We ran HSE06 + SOC on the interface of In₀.₉₃₇₅Ga₀.₀₆₂₅As with In₀.₆₈₇₅Al₀.₃₁₂₅As on In₀.₇₅Al₀.₂₅As(001) and found that its CBO (In₀.₆₈₇₅Al₀.₃₁₂₅As − In₀.₉₃₇₅Ga₀.₀₆₂₅As) is 0.415 eV, its VBO (In₀.₉₃₇₅Ga₀.₀₆₂₅As − In₀.₆₈₇₅Al₀.₃₁₂₅As) is 0.191 eV, its theoretical energy gap of In₀.₉₃₇₅Ga₀.₀₆₂₅As is 0.333 eV and its theoretical energy gap of In₀.₆₈₇₅Al₀.₃₁₂₅As is 0.938 eV.
We ran r2SCAN+rVV10 with HSE06 band edges on the orthorhombic AlGaN₂(100) [wurtzite (11-20)]/cubic Cu₃VS₄(110) interface, lattice match 2 and found that its VBO (AlGaN₂ − Cu₃VS₄) is -0.980 eV and its CBO (AlGaN₂ − Cu₃VS₄) is 1.41 eV.